Calculated properties

PBEsol on HSE06 geometries run on monoclinic ZrO2 in P21/c, Al on Zr's site next to interstitial F, charge -1, spin 1/2, about C1 symmetry, nucleus: Zr with 8 O at 2.05 to 2.36 Å, 2.23 Å from the atom with the most spin (remark: this charge is never the stable one; the isotropic part is numerically unsure by about 3 MHz; the isotropic part lacks core polarization) finished: isotropic ⁹¹Zr hyperfine coupling a = 10.1 MHz
DD-PBE0 on HSE06 geometries run on HfZrO4 in Pc, (Ga_Hf + Ga_Hf) complex, polar orthorhombic phase, Hf and Zr in alternate (001) planes, charge -1, spin 1/2, about C1 symmetry, nucleus: Zr with 7 O at 2.03 to 2.29 Å, 2.19 Å from the atom with the most spin (remark: this charge is never the stable one; the isotropic part is numerically unsure by about 3 MHz; the isotropic part lacks core polarization) finished: isotropic ⁹¹Zr hyperfine coupling a = 6.01 MHz